First-principles data

At the ωB97M-V/SMD//B3LYP-D4 with no outer waters level, the [Ga(C3H4N2)2(H2O)4]³⁺ complex in water (octahedral, singlet, ligand bound by 2 ring N, protonated at ring N ×2; ligand, in any protonation state: imidazole) shows a Wiberg bond order from Ga to the ligand's ring N of 0.50, a lowest Wiberg bond order from Ga to water of 0.36 and a highest Wiberg bond order from Ga to water of 0.38.

According to ωB97M-V/SMD//B3LYP-D4 with no outer waters, aqueous-phase [Ga(C7H3NO4)(H2O)3]+ (octahedral, singlet, ligand bound by 2 carboxyl O and 1 ring N; ligand, in any protonation state: dipicolinate) has a Wiberg bond order from Ga to the ligand's ring N of 0.40, a Wiberg bond order from Ga to the ligand's carboxyl O of 0.43, a lowest Wiberg bond order from Ga to water of 0.37 and a highest Wiberg bond order from Ga to water of 0.42.